CrNaSe2 (R3m)
functional: r2SCAN+SOC
computed VBM–CBM gap: 0.76 eV

AlTa3 (Cmcm), (0 0 1) facet, film thickness 9.3 Å
functional: HSE
computed VBM–CBM gap: 0.00 eV
experiment: bulk AlTa3 (phase not stated): band gap 0 eV (metallic, no gap)

ZnNi2Co (I4/mmm), (1 0 0) facet, film thickness 5.3 Å
functional: HSE
computed VBM–CBM gap: 0.00 eV

CuInSn (R-3m), (11-20) surface, 8.9 Å film
functional: HSE
computed VBM–CBM gap: 0.00 eV

MgZn2Te3 (Cmc21), (110) surface, 12.8 Å film
functional: HISS
computed VBM–CBM gap: 3.24 eV

ZnBeS2 (Pna21), (1 0 0) facet, film thickness 15.5 Å
functional: r2SCAN+D3(BJ)
computed VBM–CBM gap: 3.75 eV

Ti5Cu (Cmmm)
functional: TM
computed VBM–CBM gap: 0.00 eV

Ga3As2Sb (P31m), (10-10) facet, film thickness 6.2 Å
functional: LDA
computed VBM–CBM gap: 0.63 eV

Sn2Te2Se (R-3m), sheet, 2 layers
functional: r²SCAN
computed VBM–CBM gap: 0.00 eV

NiCs2Cl5 (I4mm), (1 0 0) facet, film thickness 14.4 Å
functional: HSE
computed VBM–CBM gap: 1.83 eV

YbAu3 (Pmmn)
functional: HSE
computed VBM–CBM gap: 0.00 eV

Al3Co8Si5 (P1)
functional: N12
computed VBM–CBM gap: 0.00 eV

ZrSi2 (Cmcm), (100) surface, 9.2 Å film
functional: SCAN+rVV10
computed VBM–CBM gap: 0.00 eV
experiment: bulk ZrSi2 (Cmcm): band gap 0 eV (metallic, no gap)

L21 GaNi2V
functional: MGGAC
computed VBM–CBM gap: 0.00 eV

ScSbSe3 (R3m), nanosheet, 1 ML
functional: HSE
computed VBM–CBM gap: 1.63 eV

Sc2PBi (R-3m), (11-20) facet, film thickness 7.6 Å
functional: HSE
computed VBM–CBM gap: 0.00 eV

SnPb3O (Pm-3m)
functional: optPBE-vdW
computed VBM–CBM gap: 0.00 eV

Ge3Si6C (R3m), (11-20) facet, film thickness 3.7 Å
functional: HSE
computed VBM–CBM gap: 1.05 eV

ZnAg4Ca5 (P4/mmm), (1 0 1) facet, film thickness 10.7 Å
functional: GGA-PBEsol
computed VBM–CBM gap: 0.00 eV

Fe7Mn (Cmmm), (0 1 0) facet, film thickness 5.9 Å
functional: r²SCAN
remark: doubtful: the cell isn't fully relaxed
computed VBM–CBM gap: 0.00 eV

IrRuZrSc (F-43m), (1 1 0) facet, film thickness 4.5 Å
functional: HSE
computed VBM–CBM gap: 0.00 eV

InPt2SrSb (P21/m), (0 1 0) facet, film thickness 4.5 Å
functional: r²SCAN
computed VBM–CBM gap: 0.00 eV

Sr2CaAu (Pnma)
functional: HSE
computed VBM–CBM gap: 0.00 eV

Au5Ni, (100) slab, t_film ≈ 13 Å, surface ∥ parent {100}_tet, Zn replacing the outermost Au
functional: HSEsol+SOC
computed VBM–CBM gap: 0.00 eV